Compound & Case & Method & Remark & Result \\
\hline
amorphous Si3N4 with 4.3 NH2 and 4.3 NH per nm² & reaction [C2F3O2]* + MoO2Cl2 → Cl* + [C2F3O2]MoO2Cl at a full inhibitor layer of CF3COOH (bound by CF3COOH + NH2* → C2O2F3* + NH3; 3.4 per nm²), less one molecule per cell,, 1.16 nm² cell, gas at 10 Pa & transition-state theory on ωB97M-V//r²SCAN+rVV10 & not checked against measurements; its edge-sharing tetrahedra may be unusually reactive; one patch of a glass that a learned potential made; the slab has a lower form; with estimated vibrations & log10 of the surface reaction rate constant relative to the adsorbed state, k in s⁻¹, T = 400 °C -1.5 \\
amorphous SiO2 with 4.1 OH per nm² & reaction [C2H3O2]* + AlMe2(OiPr) → Me* + [C2H3O2]AlMe(OiPr) (AlMe2(OiPr) = isopropoxodimethylaluminium) at a full inhibitor layer of acetic acid (bound by AcOH + OH* → C2H3O2* + H2O; 3.4 per nm²), 1.45 nm² cell, gas at 10 Pa & transition-state theory on rev-vdW-DF2//r²SCAN+rVV10 & not checked against measurements; an unconfirmed saddle; one patch of a glass that a learned potential made; the slab has a lower form; with estimated vibrations & log10 of the surface reaction rate constant relative to the adsorbed state, k in s⁻¹, T = 250 °C -3.1 \\